DFT results

compound & theory & remark & result \\
\hline
glassy (HfO$_{2}$)$_{0.51}$(TiO$_{2}$)$_{0.39}$(ZrO$_{2}$)$_{0.1}$ & r2SCAN+rVV10 & a learned potential made the glass & mass density (ρ) 6.92 g cm⁻³ \\
glassy (SiO$_{2}$)$_{0.85}$(CaO)$_{0.15}$ & r2SCAN+rVV10 & a learned potential made the glass & electronic contribution to the dielectric constant 2.29; zero-frequency dielectric constant 5.49 \\